DFT-r2SCAN predicts that the chlorine-vacancy pair (Cl_O–V_Zr) in monoclinic zirconia (charge -1, on the O site with 3 Zr at 2.05 to 2.16 Å, atom: Zr with 6 O at 1.94 to 2.26 Å and 1 Cl at 2.94 Å, 2.3 Å from the defect) has a QTAIM atomic charge of Zr in the ground state of 2.60 e and a Bader charge difference Δq of Zr (defective minus pristine crystal) of -0.06 e.
DFT-r2SCAN predicts that the zirconium-vacancy pair (Zr_Y–V_O) in cubic yttrium oxide (charge -1, on the Y site with 6 O at 2.25 to 2.33 Å, atom: Zr with 5 O at 2.09 to 2.39 Å, part of the defect) (remark: the ground state's spin is unsure; the vacancy's electrons may be shared out unevenly) has a QTAIM atomic charge of Zr in the ground state of 1.60 e.